First-principles data

[r2SCAN+rVV10] Ca4Sb2O in P2_1/m, monoclinic, 121Sb Mössbauer resonance: mean isomer shift against InSb = 1.41 mm/s
[DFT (r2SCAN)] Nb3Ti3Sb2 in Pmm2, orthorhombic, 121Sb Mössbauer resonance: mean isomer shift against InSb = 3.14 mm/s
[DFT (r2SCAN)] AgPt4La2Sb3 in P-4m2, tetragonal, 121Sb Mössbauer resonance: mean isomer shift against InSb = 2.04 mm/s
[r2SCAN+rVV10] HfY3Sb5 in P6_3/mcm, hexagonal, 121Sb Mössbauer resonance: mean isomer shift against InSb = 0.32 mm/s
[DFT (r2SCAN)] RbSb2PO12S2 in P-1, triclinic, 121Sb Mössbauer resonance: mean isomer shift against InSb = -7.66 mm/s
[DFT (r2SCAN)] MnZr10Sb5 in I422, tetragonal, 121Sb Mössbauer resonance: mean isomer shift against InSb = 2.29 mm/s
[r2SCAN+rVV10] VCeSb3 in Pbcm, orthorhombic, 121Sb Mössbauer resonance: mean isomer shift against InSb = -0.12 mm/s
[r2SCAN+rVV10] AuSb4 in P2_1/c, monoclinic, 121Sb Mössbauer resonance: mean isomer shift against InSb = -2.45 mm/s